Simulation summary

α-cristobalite SiO2(101) slab with 4.9 single Si–OH groups per square nanometer of surface, reaction O-H* + TiCp(NMe2)3 → O-Ti(C5H5)(NMe2)2* + HNMe2 (first ligand exchange), lateral cell size 1.63 nm²; HSE06-D3(BJ)//r2SCAN+rVV10 with a ωB97M-V cluster correction (remark: r2SCAN+rVV10 missed its lab check on barriers; a barrierless path may exist; a higher saddle may lie on the way; includes a rearrangement after desorption; the saddle covers only a later part of the step); overall barrier height including desorption, max(E_j − E_i) over all states i and later states j 0.25 eV
Cl-treated α-Al2O3(0001) with 5.1 terminal Cl and 5.1 μ-OH per nm², reaction O-H* + SiH2(NEt2)2 → O-SiH2(NEt2)* + HNEt2 (first ligand exchange), lateral cell area of 1.37 nm²; RPBE//r2SCAN+rVV10 (remark: r2SCAN+rVV10 missed its lab check on barriers; the path ends above the lowest product, and the step's own rise may be far lower); energetic span δE, max(E_j − E_i) with state j after state i, desorption included 3.74 eV